crystalline ZrC on amorphous HfSiO4 with 4.5 O/nm² between them; r²SCAN with HSE06 band edges (remark: a learned potential made the glass; doubtful); EF − Ev at the interface 4.851 eV
In0.625Ga0.375As/In0.625Al0.375As on InP(001); HSE06 with spin–orbit coupling; electron barrier from In0.625Ga0.375As into In0.625Al0.375As 0.428 eV; hole barrier from In0.625Ga0.375As into In0.625Al0.375As 0.185 eV; theoretical energy gap of In0.625Ga0.375As 0.536 eV; theoretical energy gap of In0.625Al0.375As 1.149 eV
TiW(100) [bcc (100)] contact to tetragonal PbTiO3(100); r²SCAN+rVV10 with HSE06 band edges (remark: this method failed a lab check: a barrier's change between two metals on one substrate); Ec − EF at the interface 0.26 eV; EF − Ev at the interface 2.60 eV
Pm-3m TbMg(111) on C2/c Ta2O5(100); r²SCAN+rVV10 (remark: this method failed a lab check: work of separation); work of separation 1.86 J m-2
LaOF(001) on top of MoN(10-10); r²SCAN+rVV10 (remark: this method missed its lab check); static dielectric constant κ of the film's parent bulk crystal perpendicular to the interface 10.7; optical dielectric constant of the film's bulk crystal along the film normal 3.15
Al0.8125Ga0.1875P/In0.0625Al0.75Ga0.1875As on GaAs(110); HSE06 with spin–orbit coupling; electron barrier from Al0.8125Ga0.1875P into In0.0625Al0.75Ga0.1875As 0.287 eV; hole barrier from Al0.8125Ga0.1875P into In0.0625Al0.75Ga0.1875As -0.424 eV; theoretical energy gap of Al0.8125Ga0.1875P 2.016 eV; theoretical energy gap of In0.0625Al0.75Ga0.1875As 1.879 eV
interface between Ru(0001) and BaWO4(001); r²SCAN+rVV10 (remark: this method failed a lab check: a work of adhesion's change between two substrates); work of separation 0.89 J m-2; adhesion work (no more than twice the surface energy of the metal) 0.89 J m-2; contact angle θ 137 °
ZnO/Mg0.125Zn0.875O heterojunction, (0001) orientation, at the in-plane lattice constant of GaN; HSE06 with spin–orbit coupling; electron barrier from ZnO into Mg0.125Zn0.875O 0.167 eV; theoretical energy gap of ZnO 2.459 eV; theoretical energy gap of Mg0.125Zn0.875O 2.728 eV